Simulation summary

compound	symmetry	case	method	remark	result
In₂IrLi	Fm-3m	-	HSE06	not checked against measurements	ρ₀λ product (constant mean free path approximation) 9.73 ×10⁻¹⁶ Ω m²
HfAu3	Pmmn	r2SCAN structure, axes a < c < b	LAK	-	ρλ along the a axis at constant λ 16.0 ×10⁻¹⁶ Ω m²; ρλ along the b axis at constant λ 9.50 ×10⁻¹⁶ Ω m²; c-axis ρ₀λ figure of merit in the constant-mean-free-path approximation 21.9 ×10⁻¹⁶ Ω m²; resistivity scaling figure of merit ρλ (constant-λ approximation, from orientation-averaged σ) 14.1 ×10⁻¹⁶ Ω m²
BrCY	C2/m	r2SCAN structure, axes b < a < c	LAK	without dispersion, so weakly bound layers or chains may lie too far apart	resistivity scaling figure of merit ρλ (constant-λ approximation, from orientation-averaged σ) 27.3 ×10⁻¹⁶ Ω m²
Pd₅SeTl	P4/mmm	r2SCAN structure	r²SCAN + SOC	-	ρλ along the a axis at constant λ 19.5 ×10⁻¹⁶ Ω m²; c-axis ρ₀λ figure of merit in the constant-mean-free-path approximation 19.4 ×10⁻¹⁶ Ω m²; resistivity scaling figure of merit ρλ (constant-λ approximation, from orientation-averaged σ) 19.5 ×10⁻¹⁶ Ω m²
GeNiSc	Pnma	r2SCAN structure, axes b < a < c	r²SCAN + SOC	-	ρλ along the a axis at constant λ 20.1 ×10⁻¹⁶ Ω m²; ρλ along the b axis at constant λ 10.4 ×10⁻¹⁶ Ω m²; c-axis ρ₀λ figure of merit in the constant-mean-free-path approximation 30.8 ×10⁻¹⁶ Ω m²; resistivity scaling figure of merit ρλ (constant-λ approximation, from orientation-averaged σ) 16.8 ×10⁻¹⁶ Ω m²
ScHCl	R-3m	r2SCAN structure	HSE06	without dispersion, so weakly bound layers or chains may lie too far apart	ρλ along the a axis at constant λ 63.1 ×10⁻¹⁶ Ω m²; c-axis ρ₀λ figure of merit in the constant-mean-free-path approximation 5350 ×10⁻¹⁶ Ω m²; resistivity scaling figure of merit ρλ (constant-λ approximation, from orientation-averaged σ) 94.1 ×10⁻¹⁶ Ω m²
LaIrAs	I41md	r2SCAN structure	r2SCAN	-	ρλ along the a axis at constant λ 19.5 ×10⁻¹⁶ Ω m²; c-axis ρ₀λ figure of merit in the constant-mean-free-path approximation 28.3 ×10⁻¹⁶ Ω m²; resistivity scaling figure of merit ρλ (constant-λ approximation, from orientation-averaged σ) 21.7 ×10⁻¹⁶ Ω m²
Ni₄W	I4/m	r2SCAN structure	PBEsol	-	ρλ along the a axis at constant λ 14.3 ×10⁻¹⁶ Ω m²; c-axis ρ₀λ figure of merit in the constant-mean-free-path approximation 9.03 ×10⁻¹⁶ Ω m²; resistivity scaling figure of merit ρλ (constant-λ approximation, from orientation-averaged σ) 12.0 ×10⁻¹⁶ Ω m²
Hf₆NiSb₂	P-62m	r2SCAN structure	PBEsol	-	ρλ along the a axis at constant λ 73.7 ×10⁻¹⁶ Ω m²; c-axis ρ₀λ figure of merit in the constant-mean-free-path approximation 7.04 ×10⁻¹⁶ Ω m²; resistivity scaling figure of merit ρλ (constant-λ approximation, from orientation-averaged σ) 17.7 ×10⁻¹⁶ Ω m²
AgCd	Pm-3m	r2SCAN structure	LAK	the lattice has imaginary phonons at 295 K in one or more functionals	ρ₀λ product (constant mean free path approximation) 9.13 ×10⁻¹⁶ Ω m²
MoP	P-6m2	-	HSE06	not checked against measurements	ρλ along the a axis at constant λ 13.2 ×10⁻¹⁶ Ω m²; c-axis ρ₀λ figure of merit in the constant-mean-free-path approximation 9.69 ×10⁻¹⁶ Ω m²; ρλ averaged over directions at constant λ 11.8 ×10⁻¹⁶ Ω m²
InNi₂Sc	Fm-3m	-	LAK	not checked against measurements	ρ₀λ product (constant mean free path approximation) 9.26 ×10⁻¹⁶ Ω m²
CGe₃Mo₅	P6₃/mcm	r2SCAN structure	r2SCAN	-	ρλ along the a axis at constant λ 23.7 ×10⁻¹⁶ Ω m²; c-axis ρ₀λ figure of merit in the constant-mean-free-path approximation 9.10 ×10⁻¹⁶ Ω m²; resistivity scaling figure of merit ρλ (constant-λ approximation, from orientation-averaged σ) 15.4 ×10⁻¹⁶ Ω m²
AsGa₂Rh₅	Pbam	r2SCAN structure, axes c < a < b	r²SCAN + SOC	-	ρλ along the a axis at constant λ 21.2 ×10⁻¹⁶ Ω m²; ρλ along the b axis at constant λ 22.9 ×10⁻¹⁶ Ω m²; c-axis ρ₀λ figure of merit in the constant-mean-free-path approximation 14.2 ×10⁻¹⁶ Ω m²; resistivity scaling figure of merit ρλ (constant-λ approximation, from orientation-averaged σ) 18.6 ×10⁻¹⁶ Ω m²
RhSr₂	Fm-3m	r2SCAN structure	r²SCAN + SOC	the lattice has imaginary phonons at 295 K in one or more functionals	ρ₀λ product (constant mean free path approximation) 16.8 ×10⁻¹⁶ Ω m²
GeHfRh	Pnma	r2SCAN structure, axes b < a < c	LAK	-	ρλ along the a axis at constant λ 21.8 ×10⁻¹⁶ Ω m²; ρλ along the b axis at constant λ 15.7 ×10⁻¹⁶ Ω m²; c-axis ρ₀λ figure of merit in the constant-mean-free-path approximation 14.2 ×10⁻¹⁶ Ω m²; resistivity scaling figure of merit ρλ (constant-λ approximation, from orientation-averaged σ) 16.6 ×10⁻¹⁶ Ω m²
BiO₂Y₂	I4/mmm	r2SCAN structure	r2SCAN	-	ρλ along the a axis at constant λ 17.5 ×10⁻¹⁶ Ω m²; c-axis ρ₀λ figure of merit in the constant-mean-free-path approximation 7770 ×10⁻¹⁶ Ω m²; resistivity scaling figure of merit ρλ (constant-λ approximation, from orientation-averaged σ) 26.2 ×10⁻¹⁶ Ω m²
LuPdSn	P-62m	r2SCAN structure	HSE06	-	ρλ along the a axis at constant λ 45.7 ×10⁻¹⁶ Ω m²; c-axis ρ₀λ figure of merit in the constant-mean-free-path approximation 11.0 ×10⁻¹⁶ Ω m²; resistivity scaling figure of merit ρλ (constant-λ approximation, from orientation-averaged σ) 22.2 ×10⁻¹⁶ Ω m²
AlCuPt₂	P4/mmm	r2SCAN structure	PBEsol	-	ρλ along the a axis at constant λ 25.0 ×10⁻¹⁶ Ω m²; c-axis ρ₀λ figure of merit in the constant-mean-free-path approximation 16.4 ×10⁻¹⁶ Ω m²; resistivity scaling figure of merit ρλ (constant-λ approximation, from orientation-averaged σ) 21.3 ×10⁻¹⁶ Ω m²
CInTi₂	P6₃/mmc	r2SCAN structure	PBEsol	-	ρλ along the a axis at constant λ 14.6 ×10⁻¹⁶ Ω m²; c-axis ρ₀λ figure of merit in the constant-mean-free-path approximation 75.1 ×10⁻¹⁶ Ω m²; resistivity scaling figure of merit ρλ (constant-λ approximation, from orientation-averaged σ) 20.0 ×10⁻¹⁶ Ω m²
BLi	P6₃/mmc	-	PBEsol	not checked against measurements; the lattice has imaginary phonons at 295 K in one or more functionals	ρλ along the a axis at constant λ 54.5 ×10⁻¹⁶ Ω m²; c-axis ρ₀λ figure of merit in the constant-mean-free-path approximation 7.43 ×10⁻¹⁶ Ω m²; ρλ averaged over directions at constant λ 17.5 ×10⁻¹⁶ Ω m²
Ca5Pd6Ge6	Im-3m	r2SCAN structure	HSE06	-	ρ₀λ product (constant mean free path approximation) 21.3 ×10⁻¹⁶ Ω m²
AlBW	Cmcm	-	TASK	not checked against measurements	ρλ along the a axis at constant λ 14.3 ×10⁻¹⁶ Ω m²; ρλ along the b axis at constant λ 57.4 ×10⁻¹⁶ Ω m²; c-axis ρ₀λ figure of merit in the constant-mean-free-path approximation 25.5 ×10⁻¹⁶ Ω m²; ρλ averaged over directions at constant λ 23.7 ×10⁻¹⁶ Ω m²
CSc₃Sn	Pm-3m	r2SCAN structure	r2SCAN	-	ρ₀λ product (constant mean free path approximation) 19.8 ×10⁻¹⁶ Ω m²